GGA-PBEsol run on K₂WAgI₆ (space group Fm3̄m) finished: mean density of states in a window of roughly ±0.2 eV centred on EF = 1.069 states/eV per atom
DFT-LDA run on Zr3C2 (space group P63/mmc), at 8 GPa finished: mean density of states in a window of roughly ±0.2 eV centred on EF = 0.216 states/eV per atom
GGA-PBEsol run on MgAgZnSi (space group F4̄3m) finished: mean density of states in a window of roughly ±0.2 eV centred on EF = 0.456 states/eV per atom, mean Fermi speed = 9.284 10⁵ m/s
r2SCAN meta-GGA run on MoZr4N5 (space group C2/m), on the lattice of HfZr4N5 finished: mean density of states in a window of roughly ±0.2 eV centred on EF = 0.433 states/eV per atom
GGA-PBE run on β-brass (CuZn) (space group Pm-3m) finished: mean density of states in a window of roughly ±0.2 eV centred on EF = 0.252 states/eV per atom, mean Fermi speed = 12.85 10⁵ m/s
LAK run on HfTa4C5 (space group Immm), +1% uniaxial strain along [001], other dimensions held finished: mean density of states in a window of roughly ±0.2 eV centred on EF = 0.249 states/eV per atom
PBE+D3 run on Hg₂H (space group P3̄m1) finished: mean density of states in a window of roughly ±0.2 eV centred on EF = 0.238 states/eV per atom, mean Fermi speed = 10.75 10⁵ m/s
r2SCAN meta-GGA run on Pb₃Ge (space group C2/m), at the lattice parameters of Sn₃Ge finished: mean density of states in a window of roughly ±0.2 eV centred on EF = 0.503 states/eV per atom